rhombohedral Bi4Ti2SnO12 (#146) / r2SCAN, static, by perturbation theory / powder average of the second-order non-linear coefficient d at zero frequency 9.19 pm/V / static SHG d_max (parallel polarizations) 12.47 pm/V
Pb2MoO4F2 (Aea2) / r2SCAN, static, by perturbation theory / powder average of the second-order non-linear coefficient d at zero frequency 3.03 pm/V / static SHG d_max (parallel polarizations) 4.62 pm/V
orthorhombic KNbO3 / r2SCAN, static, by perturbation theory / powder average of the second-order non-linear coefficient d at zero frequency 14.68 pm/V / static SHG d_max (parallel polarizations) 20.22 pm/V
AgZnAsO4 (I-4) / r2SCAN, static, by perturbation theory / powder average of the second-order non-linear coefficient d at zero frequency 1.69 pm/V / static SHG d_max (parallel polarizations) 2.30 pm/V
tetragonal ZnGaAlSe4 (#82) / r2SCAN, static, by perturbation theory / powder average of the second-order non-linear coefficient d at zero frequency 20.03 pm/V / static SHG d_max (parallel polarizations) 27.36 pm/V
SrCdGeSe4 (Ama2) / r2SCAN, static, by perturbation theory / powder average of the second-order non-linear coefficient d at zero frequency 17.72 pm/V / static SHG d_max (parallel polarizations) 27.18 pm/V
monoclinic GaAsP2O8 (#5) / r2SCAN, static, by perturbation theory / powder average of the second-order non-linear coefficient d at zero frequency 0.69 pm/V / static SHG d_max (parallel polarizations) 0.94 pm/V
hexagonal CaCN3H3 (#174) / r2SCAN, static, by perturbation theory / powder average of the second-order non-linear coefficient d at zero frequency 2.93 pm/V / static SHG d_max (parallel polarizations) 4.25 pm/V